Q: What does DFT (r2SCAN) give for Ba3 Fe1 O9 Sn2 (space group P-3m1, trigonal) (+1.6% axial strain in the [11-20] direction)?
A: The net magnetization is 0.3 Bohr magnetons per atom.